Computed values

With transition-state theory on r2SCAN+rVV10, we obtain for one HF molecule in hydrogenated amorphous silicon carbonitride (SiCN:H) with 21% H (modelled as Si46N32C26H28) (at one cell's bottleneck, in a ring of 10 Si, 4 C and 6 N atoms, centred 2.23 Å from the nearest atom of the undisturbed glass, closest contact H to H 2.03 Å) (remark: not checked against measurements; the glass is a bond-switching model; for the intact gas, which may also react with the glass; uncertain by an order of magnitude or more; a real film may be far more permeable) a log₁₀[P/(mol m⁻¹ s⁻¹ Pa⁻¹)] (that cell, dilute gas, 200 °C) of -10.9 and a log₁₀[P/(mol m⁻¹ s⁻¹ Pa⁻¹)] (that cell, dilute gas, 400 °C) of -11.8.